{"formula": "Ir₃Th₂Ba", "sg": "Cmcm, no. 63", "case": "(0 1 0) surface", "xc": "PBE", "work function [eV]": 1.7}
{"formula": "PtPdBa₂", "sg": "Fm3̄m, no. 225", "case": "(2 1 1) surface", "xc": "PBE", "work function [eV]": 2.5}